DFT results

Within rVV10, a sheet of Hf2NbSnS8 in P2/m (2 layers) is found to have a WF of 5.73 eV.
the D022 Al3Nb(100) surface (7.6 Å film) was studied in DFT-HSE06, where its WF equals 4.37 eV.